Computed values

We ran DLPNO-CCSD(T)/CBS//B3LYP-D4 plus ωB97M-V/SMD solvation on the conversion of CH3C(O)OOH and SiF2(OH)(CH2SiH3) to CH3COOH and SiF2(OH)(OCH2SiH3) in an aqueous medium (in pure water, 1 M undissociated molecules, continuum solvation only) (remark: checked against only a few measurements) and found that its Gibbs free energy of reaction at 25 °C is -306.7 kJ/mol. We ran r2SCAN-D4/SMD//B3LYP-D4 on the conversion of S(O)2(OH)(OOH) and SiH3(GeH3) to H2SO4 and SiH3(OGeH3) in an aqueous medium (in pure water, 1 M undissociated molecules, continuum solvation only) (remark: checked against only a few measurements) and found that its Gibbs free energy of reaction at 25 °C is -431.1 kJ/mol. We ran ωB97M-V/SMD//B3LYP-D4 on the conversion of CH3C(O)OOH and SiF3(SbH2) to CH3COOH and SiF3(OSbH2) in an aqueous medium (in pure water, 1 M undissociated molecules, continuum solvation only) (remark: checked against only a few measurements) and found that its Gibbs free energy of reaction at 25 °C is -436.1 kJ/mol and its ΔE_rxn (electronic) is -442.7 kJ/mol. We ran DLPNO-CCSD(T)/CBS//B3LYP-D4 plus ωB97M-V/SMD solvation on the aqueous reaction NH2OH + SiH4 → SiH3(ONH2) + H2 (undissociated molecules at 1 mol/L in pure water, no explicit solvent) (remark: checked against only a few measurements) and found that its Gibbs free energy of reaction at 25 °C is -46.7 kJ/mol.